First-principles data

PBEsol gives the band of the O-H stretch of OH bonded to Si (2 modes per cell) at the reacting site before the step O-H* + SiMe3(NC4H8) → O-SiMe2(NC4H8)* + CH4 on OH-terminated amorphous SiO2 (4.1 OH nm⁻²) (1.5 nm² supercell) (remark: not checked against measurements; one small patch, and a learned potential made the glass; rough, from few k-points) a sum of the two in-plane components of the infrared intensity per cell of 110 km/mol. r²SCAN+rVV10 gives the band of the bend of GeH bonded to three Si (2 modes per cell) at the reacting site after the step SnH4(g) → SnH3* + H* (at neighbouring atoms of two dimers in one row (bare Ge and bare Ge)) on bare Si(001)-2×1 (2.4 nm² supercell) (remark: not checked against measurements; the product may have lower forms) an IR intensity per cell with the field normal to the surface of 0.4 km/mol. r²SCAN+rVV10 gives the band of the skeletal bend at CH bonded to two C (mixed with the C-C stretch of CH bonded to two C; the highest in wavenumber of 3 such; 2 modes per cell) at the reacting site after the step N-H* + SiPh(OMe)3 → N-SiPh(OMe)2* + MeOH on β-Si3N4(0001) with 6.0 NH2 and 6.0 NH per nm² (1.5 nm² cell) (remark: not checked against measurements; the product may have lower forms) an IR intensity per cell with the field normal to the surface of 0.7 km/mol.